First-principles data

1. CaMn2Bi2 (space group P21/m): MS0 (remark: not the ground state) magnetic moment 1.49 μB/atom